First-principles data

Task: estimate the r2SCAN+rVV10 result for the reaction O-Mn(EtCp)* + H2S → O-Mn(SH)* + EtCpH (co-reactant's ligand exchange; following O-H* + Mn(EtCp)2 → O-Mn(EtCp)* + EtCpH; the grafted Mn is bonded to one O and one OH of the surface) on α-cristobalite SiO2(101) with 4.9 single silanols per nm² (1.63 nm² cell).
Answer: Bader charge on the reacting Mn atom in the transition state 1.39 e, Bader charge on the reacting S atom in the transition state -0.36 e and Bader charge on the reacting H atom in the transition state 0.23 e